Calculated properties

r2SCAN+rVV10 predicts that the tetragonal Nb4O5(100)/hexagonal Ru(10-11) interface has a work of separation of 4.68 J/m², a shortest distance across of 2.01 Å and a contact potential of -1.01 eV.
r2SCAN+rVV10 gives the cubic Xe(100)/cubic GaAs(100) interface, coincidence cell 2 a work of separation of 0.156 J/m², a shortest distance across of 3.71 Å and an interface dipole of -0.282 eV.